Simulation summary

crystal & symmetry & theory & computed least direct gap [eV] \\
\hline
C$_{9}$H$_{8}$N$_{2}$O & P-1 & r²SCAN+rVV10 & 2.61 \\